crystal	system	theory	remark	binding energy (positive if bound) relative to 2 separate atoms of interstitial H 5.1 Å into the GaN (Fermi level at mid-gap of GaN) [eV]
Ga vacancy with added 2 H near the interface of Al2SiO5 on GaN(0001)	3.5 Å deep in GaN, interface 1, Ga-face (0001) GaN/Al2SiO5	r²SCAN	one site in one model; the defect moves or rebonds away from this site; includes a wider rearrangement of the stack; not checked against measurements	6.76